Calculated properties

[r2SCAN+U] Mn4Nb2O9 [#165]: ratio of bulk to shear moduli (K/G) = 2.89, longitudinal elastic wave velocity (vl) = 6.60 km s⁻¹, shear sound velocity = 3.21 km s⁻¹, average speed of sound = 3.61 km s⁻¹, Debye temperature θD = 473 K, minimum lattice thermal conductivity κ_min = 1.4 W/(m·K)
[DFT-r2SCAN] MoSn2 [#180] (remark: metallic, and in good metals electrons carry most of the heat): ratio of bulk to shear moduli (K/G) = 1.66, longitudinal elastic wave velocity (vl) = 5.06 km s⁻¹, shear sound velocity = 2.93 km s⁻¹, average speed of sound = 3.25 km s⁻¹, Debye temperature θD = 352 K, minimum lattice thermal conductivity κ_min = 0.80 W/(m·K)
[r2SCAN+rVV10] OsOF4 [#14]: ratio of bulk to shear moduli (K/G) = 1.69, longitudinal elastic wave velocity (vl) = 2.43 km s⁻¹, shear sound velocity = 1.40 km s⁻¹, average speed of sound = 1.55 km s⁻¹, Debye temperature θD = 195 K, minimum lattice thermal conductivity κ_min = 0.52 W/(m·K)
[r2SCAN+rVV10] BaAl2Te4 [#125]: ratio of bulk to shear moduli (K/G) = 1.66, longitudinal elastic wave velocity (vl) = 3.17 km s⁻¹, shear sound velocity = 1.83 km s⁻¹, average speed of sound = 2.03 km s⁻¹, Debye temperature θD = 185 K, minimum lattice thermal conductivity κ_min = 0.35 W/(m·K)
[DFT-r2SCAN] Ru2HfAl [#225] (remark: metallic, and in good metals electrons carry most of the heat): ratio of bulk to shear moduli (K/G) = 2.40, longitudinal elastic wave velocity (vl) = 5.41 km s⁻¹, shear sound velocity = 2.80 km s⁻¹, average speed of sound = 3.14 km s⁻¹, Debye temperature θD = 378 K, minimum lattice thermal conductivity κ_min = 1.0 W/(m·K)
[r2SCAN+rVV10] C4H6CdO2S4 [#15]: ratio of bulk to shear moduli (K/G) = 1.79, longitudinal elastic wave velocity (vl) = 3.52 km s⁻¹, shear sound velocity = 1.99 km s⁻¹, average speed of sound = 2.22 km s⁻¹, Debye temperature θD = 281 K, minimum lattice thermal conductivity κ_min = 0.76 W/(m·K)
[DFT-r2SCAN] HoCoIn5 [P4/mmm] (remark: metallic, and in good metals electrons carry most of the heat): ratio of bulk to shear moduli (K/G) = 1.93, longitudinal elastic wave velocity (vl) = 3.90 km s⁻¹, shear sound velocity = 2.16 km s⁻¹, average speed of sound = 2.41 km s⁻¹, Debye temperature θD = 257 K, minimum lattice thermal conductivity κ_min = 0.59 W/(m·K)
[DFT-r2SCAN] La3Ru2Sn7 [#65] (remark: metallic, and in good metals electrons carry most of the heat): ratio of bulk to shear moduli (K/G) = 2.35, longitudinal elastic wave velocity (vl) = 4.02 km s⁻¹, shear sound velocity = 2.09 km s⁻¹, average speed of sound = 2.34 km s⁻¹, Debye temperature θD = 236 K, minimum lattice thermal conductivity κ_min = 0.52 W/(m·K)